First-principles data

crystal  space group  case  method  remark  result
Ru  P63/mmc  ordered alloy with Ga on 1 of 16 Ru sites, neutral Ru15Ga cell of symmetry P-6m2, in tension along [0001], other stresses relaxed  r²SCAN  run without spin, though a magnetic state lies lower at the highest stress  length of the most stretched Ru–Ru bond at 0% tensile strain 2.636 Å; length of the most stretched Ru–Ru bond at 1% tensile strain 2.651 Å; length of the most stretched Ru–Ru bond at 2.5% tensile strain 2.676 Å; length of the most stretched Ru–Ru bond at 5% tensile strain 2.721 Å; length of the most stretched Ru–Ru bond at 7.5% tensile strain 2.784 Å; length of the most stretched Ru–Ru bond at 10% tensile strain 2.887 Å
ruthenium monosilicide  Pm-3m  uniaxial tension along [100] superimposed on a constant hydrostatic pressure of 8 GPa, other stress components relaxed, stress and strain relative to the hydrostatic state  r²SCAN  past the first instability in r2SCAN  length of the most stretched Ru–Ru bond at 10% tensile strain 3.176 Å; length of the most stretched Ru–Ru bond at 10.9% tensile strain 3.201 Å; length of the most stretched Ru–Ru bond at 12.5% tensile strain 3.248 Å; length of the most stretched Ru–Ru bond at 15% tensile strain 3.320 Å